First-principles data

Crystal; Symmetry; System; Theory; Remark; Result
Hf3Zr2C4N; Cm, #8; -3% biaxial strain in (100), no Poisson relaxation; PBEsol; -; "mean distance to the nearest neighbour 2.237 Å; shortest distance from Zr to its first shell of neighbours 2.245 Å; longest distance from Zr to its first shell of neighbours 2.303 Å"
Mo3WSe8; Imm2, #44; +3.6% biaxial strain in (010), no Poisson relaxation; PBE+D3(BJ); -; "mean distance to the nearest neighbour 2.555 Å; shortest distance from Se to its first shell of neighbours 2.552 Å; longest distance from Se to its first shell of neighbours 2.563 Å"
ZrTiSn2S8; P2/m, #10; at the lattice parameters of ZrTiSn2Se8; PBE+D3(BJ); -; "mean distance to the nearest neighbour 2.545 Å; mean distance from the S site to its 3 nearest neighbours 2.585 Å"
WCrO6; -; sheet, at the lattice parameters of WMoO6; PBEsol; doubtful; "mean distance to the nearest neighbour 1.769 Å; height between the outermost atoms 6.055 Å; mean distance from the Cr site to its first shell of neighbours 1.556 Å"
CdZn3S2Se2; P3m1, #156; under uniaxial strain of +2.4% in the [1-100] direction, other dimensions fixed; PBE; -; "mean distance to the nearest neighbour 2.455 Å; shortest distance from Se to its first shell of neighbours 2.483 Å; longest distance from Se to its first shell of neighbours 2.613 Å"
CrN; P63/mmc; on the lattice of MoN; LDA; doubtful; "mean distance to the nearest neighbour 2.133 Å; mean distance from the Cr site to its 6 nearest neighbours 2.143 Å"
TaCo3; Pm-3m, #221; at the lattice parameters of TaRu3; PBE; -; "mean distance to the nearest neighbour 2.756 Å; mean distance from the Co site to its 12 nearest neighbours 2.756 Å"
BiAlO3; R3m; on the lattice of BiFeO3; PBE; -; "mean distance to the nearest neighbour 1.961 Å; mean distance from the Al site to its 6 nearest neighbours 2.048 Å"
CoPtSi4; R-3m, #166; at the lattice parameters of CoNiSi4; r2SCAN; -; "mean distance to the nearest neighbour 2.238 Å; mean distance from the Pt site to its 8 nearest neighbours 2.382 Å"
2H-WSSe; P63mc; +3% shear strain between [1-100] and [11-20]; PBE+D3(BJ); -; "mean distance to the nearest neighbour 2.441 Å; shortest distance from S to its first shell of neighbours 2.401 Å; longest distance from S to its first shell of neighbours 2.423 Å"
TaRhS4; -; sheet; PBEsol; -; "mean distance to the nearest neighbour 2.369 Å; height between the outermost atoms 3.247 Å; lattice constant a 3.424 Å; lattice constant b 11.25 Å; mean distance from the S site to its 3 nearest neighbours 2.413 Å"
GeSe; -; sheet, at the lattice parameters of GeS; PBEsol; -; "mean distance to the nearest neighbour 2.518 Å; height between the outermost atoms 2.713 Å; mean distance from the Se site to its 3 nearest neighbours 2.596 Å"
Rb4CdAsP; R3m, #160; at the lattice parameters of K4CdAsP; r2SCAN; -; "mean distance to the nearest neighbour 2.955 Å; mean distance from the Rb site to its first shell of neighbours 3.689 Å"
Sc2H3P3O9; P63/m; +3.6% biaxial strain in the (0001) plane, other dimensions held; PBE; -; "mean distance to the nearest neighbour 1.553 Å; shortest distance from O to its first shell of neighbours 1.533 Å; longest distance from O to its first shell of neighbours 1.559 Å"
InAlO2; R-3m; on the lattice of HgAlO2; PBEsol; -; "mean distance to the nearest neighbour 2.147 Å; mean distance from the In site to its 12 nearest neighbours 2.832 Å"
RuOCl2; -; sheet, biaxial in-plane strain ε = +1%; PBE; -; "mean distance to the nearest neighbour 2.132 Å; height between the outermost atoms 3.199 Å; shortest distance from Cl to its first shell of neighbours 2.409 Å; longest distance from Cl to its first shell of neighbours 2.409 Å"
C; -; sheet, biaxial in-plane strain ε = -0.8%; r2SCAN; -; "mean distance to the nearest neighbour 1.408 Å; height between the outermost atoms 0.000 Å; shortest distance from C to its first shell of neighbours 1.408 Å; longest distance from C to its first shell of neighbours 1.408 Å"
TiSnS4; P3m1, #156; under uniaxial strain of -2.25% in the [11-20] direction, other dimensions fixed; PBE+D3(BJ); -; "mean distance to the nearest neighbour 2.480 Å; shortest distance from Sn to its first shell of neighbours 2.529 Å; longest distance from Sn to its first shell of neighbours 2.546 Å"
layered perovskite Sr2MoO4; I4/mmm; +3% biaxial strain in the (001) plane, other dimensions held; PBEsol; -; "mean distance to the nearest neighbour 2.152 Å; shortest distance from Mo to its first shell of neighbours 1.998 Å; longest distance from Mo to its first shell of neighbours 2.086 Å"
NbTiN2; C2; on the lattice of HfTiN2; PBEsol; -; "mean distance to the nearest neighbour 2.156 Å; mean distance from the Nb site to its 6 nearest neighbours 2.215 Å"
Ta2AsP; Imm2, #44; under uniaxial strain of +4.5% in the [010] direction, other dimensions fixed; PBE; -; "mean distance to the nearest neighbour 2.592 Å; shortest distance from As to its first shell of neighbours 2.656 Å; longest distance from As to its first shell of neighbours 2.671 Å"
TiGeSi2O8; Immm, #71; +2% biaxial strain in (100), no Poisson relaxation; r2SCAN; -; "mean distance to the nearest neighbour 1.833 Å; shortest distance from O to its first shell of neighbours 1.798 Å; longest distance from O to its first shell of neighbours 2.009 Å"
Al3PAsSb; P3m1, #156; -4.5% biaxial strain in (0001), no Poisson relaxation; r2SCAN; -; "mean distance to the nearest neighbour 2.393 Å; shortest distance from Al to its first shell of neighbours 2.337 Å; longest distance from Al to its first shell of neighbours 2.601 Å"
Ru4N3; I4/mmm, #139; at the lattice parameters of Nb4N3; PBEsol; -; "mean distance to the nearest neighbour 2.162 Å; mean distance from the Ru site to its first shell of neighbours 2.203 Å"
V2O5; Pmm2, #25; at the lattice parameters of Ta2O5; PBEsol; -; "mean distance to the nearest neighbour 1.809 Å; mean distance from the V site to its first shell of neighbours 2.020 Å"
AuGaSe2; P3m1, #156; at the lattice parameters of AuInSe2; PBE; -; "mean distance to the nearest neighbour 2.551 Å; mean distance from the Ga site to its 4 nearest neighbours 2.629 Å"
Sr2TiRuO6; I4/m, #87; under uniaxial strain of +3% in the [001] direction, other dimensions fixed; PBEsol; -; "mean distance to the nearest neighbour 2.104 Å; shortest distance from O to its first shell of neighbours 1.945 Å; longest distance from O to its first shell of neighbours 2.015 Å"
HfWCN; P3m1, #156; under uniaxial strain of +1.5% in the [0001] direction, other dimensions fixed; PBEsol; -; "mean distance to the nearest neighbour 2.214 Å; shortest distance from W to its first shell of neighbours 2.165 Å; longest distance from W to its first shell of neighbours 2.195 Å"
AgCd2FeTe4; Cm, #8; +3% biaxial strain in (001), no Poisson relaxation; PBE; -; "mean distance to the nearest neighbour 2.747 Å; shortest distance from Te to its first shell of neighbours 2.601 Å; longest distance from Te to its first shell of neighbours 2.933 Å"
α-Si3N4; -; +2.4% biaxial strain in (10-10), no Poisson relaxation; PBE; -; "mean distance to the nearest neighbour 1.763 Å; shortest distance from N to its first shell of neighbours 1.753 Å; longest distance from N to its first shell of neighbours 1.792 Å"
Au3Ag3Sn2; Pm, #6; [001]–[010] shear strain: +1.5%; PBEsol; -; "mean distance to the nearest neighbour 2.863 Å; shortest distance from Sn to its first shell of neighbours 2.928 Å; longest distance from Sn to its first shell of neighbours 3.067 Å"
InAlAsSb; R3m, #160; under uniaxial strain of -1.5% in the [0001] direction, other dimensions fixed; PBE; -; "mean distance to the nearest neighbour 2.571 Å; shortest distance from Sb to its first shell of neighbours 2.682 Å; longest distance from Sb to its first shell of neighbours 2.839 Å"